Calculated properties

We ran DFT (LDA) on half-Heusler MgPtSn and found that its elastic constant C44 is 30.71 GPa, its Poisson's ratio (Hill average) is 0.355, its longitudinal speed of sound in a polycrystal is 3.942 km/s, its transverse speed of sound in a polycrystal is 1.869 km/s and its elastic Debye temperature is 229.2 K.
When Ti3Li (space group P4/mmm) is calculated with rMS-RPBEl, the density of states within about 0.2 eV of the Fermi level is 1.304 states/eV per atom and the mean Fermi velocity is 1.707 10⁵ m/s.
When Nb$_4$CN (space group C2/m, monoclinic) is calculated with DFT-PBEsol, the bulk modulus is 244 GPa.
We ran r²SCAN+SOC on TiZn$_3$Ga$_3$ (space group R$\bar{3}$m, rhombohedral) and found that its volume is 16 Å³/atom.
When TiCu$_3$Al$_2$ (space group P4/mmm, tetragonal) is calculated with DFT (LDA), the density of states within about 0.2 eV of the Fermi level is 0.536 states/eV per atom, the spin polarisation near the Fermi level is -6.93 % and the largest spin moment on one atom is 0.335 μB.
We ran DFT-HSE06 on HfZr2VN4 (space group P-6m2) and found that its density of states within about 0.2 eV of the Fermi level is 0.329 states/eV per atom.
When La$_4$Te$_2$Se$_2$H$_3$F (space group Cm, monoclinic) is calculated with DFT-r2SCAN, the volume is 22 Å³/atom.
We ran LAK on MgLuNS (space group P4/mmm, tetragonal) and found that its electron effective mass is 0.33 m_e.
When GaB3Sb2As2 (space group Cm) is calculated with DFT-HSE06, the calculated smallest direct gap is 0.620 eV.
We ran DFT-r2SCAN on ZrAgGe$_2$ (space group P4/nmm, tetragonal) and found that its volume is 18 Å³/atom.
When CsAlSi (space group P-6m2) is calculated with PET-OMAD-S (machine-learned potential), the formation energy is 0.0 eV/atom.
We ran DFT-PBEsol on TiAgGa (space group P4/nmm, tetragonal) and found that its elastic constant C33 is 155.5 GPa, its elastic constant C44 is 47.22 GPa, its Drude plasma energy (mean over directions) is 3.809 eV, its Drude plasma energy (in the basal plane) is 4.104 eV, its Drude plasma energy (along c) is 3.134 eV and its resistivity times mean free path, ρλ (mean over directions) is 13.46 10⁻¹⁶ Ω m².